1. pristine TiN(100) against an amorphous SiO2 surface carrying 4.1 OH groups per nm², initial uptake of tricarbonyl(trimethylenemethane)ruthenium after the inhibitor hexanethiol (100 Pa; a layer with a one-molecule gap in each cell wherever it stays), P_prec = 10 Pa: transition-state theory on rev-vdW-DF2//r2SCAN+rVV10 (no better than guessing on published processes) (remark: this method missed its lab check on sticking probabilities; first steps on ideal surfaces, not a film's selectivity; one patch of a glass that a learned potential made; the limits are for a further step that takes 1 s or no time; the reference surface relaxed to a lower form; the slab has a lower form; this approach missed its lab check on selectivity; uptake on TiN(100) is rough) lower bound of log10 of the TiN(100)-to-SiO2 uptake-rate ratio at 150 °C -31.2, lower bound of log10 of the TiN(100)-to-SiO2 uptake-rate ratio at 250 °C -25.6, lower bound of log10 of the TiN(100)-to-SiO2 uptake-rate ratio at 350 °C -21.6, upper limit of log10 of the uptake rate on TiN(100) over that on SiO2 at 150 °C -23.4, upper limit of log10 of the uptake rate on TiN(100) over that on SiO2 at 250 °C -16.9, upper limit of log10 of the uptake rate on TiN(100) over that on SiO2 at 350 °C -12.3